First-principles data

We ran MACE-MPA-0 (machine-learned potential) on HfZrAl<sub>3</sub> (C2) (4/4 superlattice) and found that its bulk modulus is 120 GPa.